Compound  Symmetry  Case  Functional  Remark  Result  expt.
amorphous multicomponent oxide with In, Ga and Zn cations in a mole ratio of 1:3:6  -  O atom (neighbours Zn at 1.85 Å (which has 3 O), Zn at 1.97 Å (5 O), In at 2.08 Å (4 O); 2.81 Å from the defect) at an O vacancy holding one H (charge +1; as H on metal; the missing O was bonded to 1 In, 1 Ga and 2 Zn; nearest metals Ga at 1.9 Å, Zn at 2.0 Å, Zn at 2.4 Å, In at 2.8 Å and Zn at 3.6 Å)  LAK on r2SCAN geometries  such values missed their lab check; a learned potential made the glass  quadrupole coupling C_Q of ¹⁷O 5.43 MHz; field-gradient asymmetry η 0.27  -
amorphous InGaZnO4 surface at a coverage of 6.9 OH per nm²  -  I atom (bonded to Zn of the surface; accepting an H bond from O) of reacted SiH2I2 (split into SiH2 (on O), I (on Zn) and I (on In)), adsorbed at a surface density of 0.86 × 10¹⁴ per cm²  PBEsol ΔSCF on r2SCAN+rVV10 geometries  not checked against measurements; one small patch, and a learned potential made the glass; the surface is metastable, as it has a lower form; other products may be lower  core-level I 3d5/2 binding-energy shift (relative to I bonded to Si in gaseous SiH2I2) -2.73 eV  -
the gas-phase protolysis TiI4 + CH3CH(CH3)OH → Ti(CH3CH(CH3)O)I3 + HI  -  -  transition-state theory with Eckart tunneling on ωB97M-V//ωB97X-D3(BJ)  this method missed its lab check on rates  log10 of the reaction probability per collision (100 °C, high-pressure limit) -6.9; log10 of the reaction probability per collision (200 °C, high-pressure limit) -6.7; log10 of the reaction probability per collision (300 °C, high-pressure limit) -6.5; log10 of the reaction probability per collision (400 °C, high-pressure limit) -6.3  -
the gas-phase dissociation MoO2(OMe) → MoO2 + OCH3  -  -  CCSD(T)//ωB97X-D3(BJ)  not checked against measurements; some of this molecule's thresholds have a large triples correction  bond dissociation energy at 0 K 4.55 eV  -
(0001) surface of β-Si3N4 with NH2 and NH coverages of 6.0 and 6.0 nm⁻²  -  N atom (in Cl3H2NTa; bonded to 2 H and Ta) of the adsorbed product of the step N-TaCl4* + NH3 → N-TaCl3(NH2)* + HCl (earlier: TaCl5 binds at N-H and loses Cl as HCl), adsorbed at a surface density of 0.67 × 10¹⁴ per cm²  HSE06 ΔSCF on r2SCAN+rVV10 geometries  not checked against measurements; the product may have lower forms  core-level N 1s binding-energy shift (relative to N bonded to 3 H in gaseous NH3) -4.01 eV  -
aqueous equilibrium [Ti(H2O)7]⁴⁺ + Cl⁻ ⇌ [TiCl(H2O)5]³⁺ + 2 H2O  -  -  ωB97M-V/SMD//B3LYP-D4 with 12 explicit outer waters  this method missed its lab check; the method's mean absolute error on like measurements is 1.8 log units  log10 of the binding constant at 25 °C 5.9; standard Gibbs energy of reaction at 25 °C -33.5 kJ/mol  -
the gas-phase reaction HfCl4 + Si(NH2)4 → Hf(NHSi(NH2)3)Cl3 + HCl  -  second reactant: a molecular model of an amino group; surface modeled: silicon nitride  PW6B95-D3(BJ)//ωB97X-D3(BJ)  not checked against measurements; the saddle lies below the separated products; another of the model's groups binds in the highest saddle, which may lie too low  activation enthalpy at 298 K (from separated reactants, singlet path) -16.3 kJ/mol  -
gas-phase dissociation GaCl(NMe3)⁺ → GaCl + NMe3⁺  -  -  ωB97M-V//ωB97X-D3(BJ)  not checked against measurements  dissociation energy at 0 K 0.57 eV  -
Cu  Fm-3m  solute Mo on the (100) surface, unreconstructed, with the step along [011], on the vicinal (9 -1 1) surface with terraces 11.4 Å wide, one Mo per 7.6 Å of step, with Mo as an adatom on the terrace  DFT (PBEsol)  converged only to about 0.04 eV  change in the work function from the clean surface's -0.50 eV  -
SiH2Br⁻ + H dissociation channel of isolated SiH3Br⁻  -  -  ωB97M-V//ωB97X-D3(BJ)  not checked against measurements; the ion is at best metastable  dissociation energy at 0 K 1.77 eV  -
O-site F in amorphous In-Zn mixed oxide ([In]:[Zn] = 5:1)  -  at an O position whose bonds measured 1.86 and 1.98 Å to Zn and 2.04 Å to In before the defect was introduced  DD-PBE0  a learned potential made the glass; not checked against measurements; one site in one model; the ion has left its site, so it's more like an interstitial near a neutral vacancy; includes a lasting rearrangement of the glass  transition level below conduction band (+1/-1) -0.44 eV  -
reaction MoCp(CO)2(NO)* → MoCp(CO)(NO)* + CO* on Mo(111)  -  -  RPBE//rev-vdW-DF2  it probably has a faster way to split  activation barrier from the adsorbed reactant 0.08 eV; energy of the transition state relative to the gas-phase reactant -2.57 eV  -
baddeleyite-type HfO2  -  H(i)-Si(Hf), charge 0, spin 1/2, about C1 symmetry, nucleus: Si with 3 O at 1.64 to 1.67 Å, part of the defect and with the most spin  DD-PBE0 on HSE06 geometries  this charge is never the stable one; the isotropic part lacks core polarization  isotropic ²⁹Si hyperfine coupling a -1099 MHz; axial ²⁹Si hyperfine coupling b (A∥ = a + 2b) -55.8 MHz  -
dissociation of adsorbed Si2H6 into adsorbed SiH3SiH2 and an adsorbed H atom on Si-terminated PtSi(011) (axes b < a < c)  -  -  rev-vdW-DF2  -  Si-H distance in the transition state (breaking bond) 1.71 Å; magnitude of the transition state's imaginary frequency (rigid slab) 352 cm-1; net Bader charge on the adsorbate in the transition state -0.17 e; zero-point correction to the forward barrier -0.08 eV  -
tetragonal Mo5Si3  -  -  PBEsol + Boltzmann transport  the same calculation in r2SCAN missed its lab check; the mean free path is too short for Boltzmann transport to be reliable  phonon-limited resistivity at 295 K (along a) 41.2 μΩ cm; phonon-limited resistivity at 295 K (along c) 48.9 μΩ cm; phonon-limited resistivity at 295 K (averaged over directions) 43.5 μΩ cm  -
ZnEt2 adsorbed on bare rutile TiO2(110)  -  coverage 0.87 per nm², reacted: split into ZnC2H5 (on O) and C2H5 (on Ti), 1 Zn-C bond opened  r2SCAN+rVV10  not checked against measurements; depends on the slab's thickness; other products may be lower  reactive adsorption energy from the gas (negative if exothermic) -1.47 eV  -
amorphous gallium zinc oxide with an atomic Ga:Zn ratio of 1:1  -  Ga atom (bonded to 4 O at 1.84 to 1.89 Å) (the higher in coupling of 2 such), defect-free, melt-quenched sample 2  HSE06 on r2SCAN geometries  such values missed their lab check; a learned potential made the glass  quadrupole coupling C_Q of ⁷¹Ga 13.2 MHz  -
aqueous oxidation of the Si-Si bond of Si(SiH3)(PH2)(OH)-SiH3 (a cluster model of silicon with phosphorus) by peracetic acid  -  3 additional explicit water molecules, 1 M etchant, stepwise oxidation  ωB97M-V/C-PCM//B3LYP-D4  this method missed its lab check  Gibbs energy of the reactant complex relative to the separated reactants (25 °C) 26.2 kJ/mol; Gibbs energy of the first transition state relative to the separated reactants (Si-O forms and H transfer, 25 °C) 87.3 kJ/mol; Gibbs energy of the intermediate relative to the separated reactants (adduct, 25 °C) 77.7 kJ/mol; Gibbs energy of the second transition state relative to the separated reactants (Si-O forms, Si-Si breaks and O-O breaks, 25 °C) 96.9 kJ/mol; Gibbs energy of the product complex relative to the separated reactants (25 °C) -506.1 kJ/mol  -
monoclinic Ga2O3  -  V(Ga) center, gallium site having 4 oxygen neighbours, mean distance 1.84 Å, excess of spin-up over spin-down worth 2 μB at charge -1 and 1 μB at charge -2, charge -2 relaxed to a metastable form  HSE06 hybrid DFT  one charge is never the lowest (negative U); the carrier changes its orbital on the way; the host also self-traps holes; such barriers missed their lab check, and real ones can be far lower  Marcus capture barrier (hole capture at charge -2) 0.19 eV  -
Pt  No. 225  sheared along [110] on (001), cell otherwise free to relax  r2SCAN meta-GGA  a lower, probably false magnetic state was set aside; past the first instability in r2SCAN  distance between the Pt-Pt neighbours that the load stretches most (at 17.5% shear strain) 3.030 Å  -
free-standing (-111) slab of monoclinic (P21/c) HfO2 with 6 cation layers  -  bare, doped with 1 Si for Hf per 44 Å² cell, dopants in the middle layers  PBEsol on r2SCAN+rVV10 geometries  not checked against measurements  solution energy (taking up α-cristobalite and giving off monoclinic HfO2) 1.895 eV per Si; magnitude of the change on doping in the vacuum-level step 0.07 eV  -
aqueous conversion of [WO2(H3SiO4)2(H2O)2] (octahedral, singlet, ligand bound by 2 O, protonated at O ×6) to [WO(H3SiO4)2(OH)2(H2O)] (octahedral, singlet, ligand bound by 2 O, protonated at O ×6)  -  balanced by liquid water; ligand, in any protonation state: silicate  ωB97M-V/SMD//B3LYP-D4 with 12 explicit outer waters and a learned potential's vibrations  not checked against measurements; unsure by about 10 kJ/mol  standard Gibbs energy change at 25 °C 32.0 kJ/mol  -
shorted MFM capacitor with a Pca21 Hf0.5Zr0.5O2(001) ferroelectric layer and LaNiO3(001) electrodes (LaO termination)  -  8 cation planes thick, ordered alloy, cubic perovskite LaNiO3 strained to fit the film, abrupt single-domain model, polarization counted from cubic fluorite  PBEsol on r2SCAN+rVV10 geometries  not checked against measurements; the electrode is strained by up to 6.2%; an electrode reconstructed  out-of-plane electric field in the film (negative if it opposes the polarization) -1.7 MV/cm  -
a-Al2O3 with 7.2 F/nm²  -  reaction AlCl3* → Al vacancy + AlCl3(g) at a top Al atom (originally bonded to 2 O and 2 F), simulation cell with a 1.11 nm² cross-section parallel to the surface  r2SCAN+rVV10  not checked against measurements; a state may be metastable; one patch of a glass that a learned potential made; the surface is metastable, as it has a lower form  desorption energy of the etch product 2.13 eV  -
H_O (one H on an O site) in amorphous In2O3  -  q = 0, H–In = 1.85 and 1.93 Å, nearest O at 2.47 Å from H  r2SCAN meta-GGA  a learned potential made the glass  Bader charge of H -0.43 e  -
first transition state in the aqueous cleavage of the Si-C bond of Si(OH)3-CH2SiH3 (a cluster model of SiC or SiCO) by OH⁻  -  3 further explicit waters, etchant at 1 mol/L, associative path; at this point: Si-O forms  B3LYP-D4/C-PCM  -  Si-C distance (bond to the leaving group) 1.866 Å; magnitude of the imaginary frequency 177 cm-1; Si-O distance (forming bond) 2.392 Å; angle between the forming bond and the bond to the leaving group 83 degrees  -
θ-CuAl2  I4/mcm  -  optB88-vdW//rev-vdW-DF2 in VASP  -  formation energy -0.2 eV/atom  formation enthalpy -40.2 kJ/mol, or -0.139 eV/atom (θ)
attack by HF2⁻(aq) on the SiON model cluster Si(OSiH3)2(OH)-NHSiH3 with rupture of the Si–N bond  -  associative pathway, 3 additional explicit waters, etchant concentration 1 mol/L  ωB97M-V/C-PCM//B3LYP-D4  this method missed its lab check; the change with temperature is unreliable; a lower path may exist; ωB97M-V's Si-N barriers are far below those from measured etch rates  log10 of the Eyring rate per bond in s⁻¹ (80 °C, 1 mol/L of etchant) 1.7  -
single Sb atom on a freestanding hexagonal-phase SiO2 bilayer, pristine  -  -  HSE06+rVV10 on r2SCAN+rVV10 geometries  not checked against measurements; the top is a crossing of two electronic states; assumes that the spin changes freely  barrier to pass through the sheet from where it lands 2.61 eV  -
gas-phase dissociation Sn(nBu)Cl3 → SnCl3 + nBu  -  -  B2GP-PLYP-D3(BJ)//ωB97X-D3(BJ)  not checked against measurements  bond dissociation energy at 0 K 2.86 eV  -
amorphous Ga-Zn oxide (Ga:Zn = 1:2)  -  Zn atom (neighbours O at 1.97, 1.98, 2.01, 2.15 and 2.36 Å; nearest metal Zn at 2.76 Å; 4.82 Å from the defect) at interstitial H (charge 0; as a hydroxyl; nearest metals Ga at 2.4 Å, Zn at 2.5 Å, Ga at 2.6 Å, Zn at 2.7 Å and Zn at 2.8 Å)  r2SCAN meta-GGA  not checked against measurements; a learned potential made the glass; the isotropic part lacks core polarization; this form is never the stable one in HSE06  isotropic ⁶⁷Zn hyperfine coupling 15.0 MHz; principal ⁶⁷Zn hyperfine value (smallest in size) 14.2 MHz; principal ⁶⁷Zn hyperfine value (middle in size) 14.6 MHz; principal ⁶⁷Zn hyperfine value (largest in size) 16.0 MHz  -
BaTiO3 perovskite  -  +3% biaxial strain in the (001) film plane, Amm2 symmetry, axes of the pseudocubic cell with a ≤ b  r2SCAN+rVV10  this method missed its lab check; the cell is polar, so this may be a frozen ferroelectric's response; r2SCAN+rVV10 missed a lab check of how strain shifts anatase's soft mode  soft-mode frequency along a 156 cm-1; soft-mode frequency along b 156 cm-1; soft-mode frequency along c 185 cm-1; soft-mode share of the ionic permittivity along a 0.25; soft-mode share of the ionic permittivity along b 0.25; soft-mode share of the ionic permittivity along c 0.93  -